DFT results

Compound; Space group; Case; Method; Binding energy from the Fermi level [eV]; Binding energy shift [eV]; Initial state part of the shift [eV]; Screening part of the shift [eV]
Sr6CaMg5; Cmmm, no. 65; Ca 2p core level, reference: calcium, in space group 225; DFT-r2SCAN; 346.17; -0.03; 0.11; -0.14